DFT-r2SCAN predicts that Zn₂Nb₃Ti₂ [C2/m] has a log-log slope of magnetic moment versus volume of 2.38 and a B of 131 GPa. DFT-r2SCAN predicts that La2Y2Ag [I4/mmm] has a log-log slope of magnetic moment versus volume of 0.53 and a B of 39.6 GPa.